| Compound | Space group | System | Method | Total magnetic moment per atom [μB per atom] |
|---|---|---|---|---|
| Sc3RhCo2 (101) | P4/mmm | 5.9 Å thick film | PBEsol | 0.09 |
| AuCoO2 (11-20) | R-3m | 4.3 Å thick film | PBEsol | 0.46 |
| rutile VO2 | - | - | LDA | 0.32 |
| RhCoNiAl3 | P3m1 | (11-20) surface, 8.2 Å film | optB88-vdW | 0.00 |
| La2RuAlO6 | R-3 | (11-20) surface, 5.5 Å film | r2SCAN+D3(BJ)-ATM | 0.30 |
| ZrMnZnCu3 | R3m | - | LDA | 0.50 |
| FePd2Cu (100) | I4/mmm | 7.8 Å thick film | r²SCAN | 1.02 |
| FeAuSb4 | P21/c | (010) surface, 6.4 Å film | PBEsol | 0.09 |